First-principles data

Within r2SCAN+rVV10, orthorhombic AlAgO2 is found to have a crystallographic density Dx of 5.50 g/cc, an E_compound − E_competing phases of 103 meV/atom and an E_coh of 5.27 eV per atom. monoclinic FeBa3Si2O8 in C2/m was studied in r²SCAN, where its mean atomic volume equals 14 Å³ per atom. orthorhombic Li2WO4·H2O in Ama2 was studied in r²SCAN, where its ΔEf equals -2.0 eV per atom. Within LDA against the same mixture relaxed again, rhombohedral Ir2Ca3 in R-3 (compare: mixture) is found to have a ΔE_LDA vs. competing-phase mixture of 186 meV/atom. Within r2SCAN+rVV10, orthorhombic InMgLiTeO6 in Pna2_1 is found to have a net magnetic moment μ of 0.0 μB per atom. Within r²SCAN, triclinic Sn4TiZr3O12 in P1 is found to have a crystallographic density Dx of 5.77 g/cc, an E_compound − E_competing phases of 55 meV/atom and an E_coh of 6.13 eV per atom. The (11-20) face of hexagonal InGdO3 in P6_3cm was studied in r²SCAN, where its surface energy equals 1.0 J m⁻². Within r2SCAN+U, Y3Bi5O12 in I213 is found to have a bulk modulus K of 67 GPa.